First-principles data

Nb2GaC (niobium gallium carbide) in No. 160 | DFT (PBEsol) | V/N: 14.2 A^3/atom